Calculated properties

Formula; System; Theory; Remark; Result
bilayer of GaSe-type GaInS2 (S-In-Ga-S from the bottom) on ZrS2 sliding from AbC AbbA to AbC BccB stacking; sites lettered from the bottom, anions in capitals, strained to a common lattice; optB86b-vdW; not checked against measurements; "lattice constant 3.688 Å; change in the electrostatic potential step (top vacuum minus bottom vacuum) -15.7 mV; reversible 2D polarisation P_⊥ (half the absolute change in perpendicular dipole moment per unit area) 0.069 pC/m; peak interlayer shear stress (out of AbC AbbA stacking) 373 MPa"
β-silicon carbide; point defect Cu_Si, 3C polytype, charge -1, spin 1, about C3v symmetry, nucleus: C with 4 Si at 1.88 to 1.90 Å, 4.77 Å from the atom with the most spin, mean of 6 alike; HSE; -; "smallest-magnitude principal value of the ¹³C hyperfine tensor 4.92 MHz; principal ¹³C hyperfine coupling constant of intermediate magnitude 4.94 MHz; principal ¹³C hyperfine coupling constant of largest magnitude 9.83 MHz; core-polarization contribution to the ¹³C isotropic hyperfine coupling constant -1.61 MHz"